DFT results

Q: What does LAK on r²SCAN geometries give for a Zn atom (bonded to 5 O; 3.79 Å from the defect) at an O vacancy holding one H (charge +1; as H on metal; the missing O was bonded to 3 In and 1 Ga; nearest metals Ga at 1.9 Å, In at 2.2 Å, In at 2.3 Å, In at 2.7 Å and Zn at 3.0 Å) in amorphous 3:1:2 indium-gallium-zinc oxide (remark: such values missed their lab check; a learned potential made the glass; the sign means little, as η is near 1)?
A: The electric quadrupole interaction constant C_Q(⁶⁷Zn) is -15.1 MHz.